Computed values

r2SCAN gives BaAg4O3 (P4/mmm) a density of 7.83 g/cm³, an energy above competing phases of 27 meV/atom, a cohesive energy of 3.60 eV/atom and a states at Fermi level of 0.23 per eV per atom.

r2SCAN predicts that monoclinic BeMgPN3 (Cc, No. 9) has a formation energy of -1.05 eV per atom.

r2SCAN+rVV10 predicts that NbAsO3 (P21) has a formation energy of -2.15 eV per atom.

r2SCAN+U predicts that monoclinic Fe21NaO32 (C2, No. 5) has a magnetic moment of 0.46 μB per atom.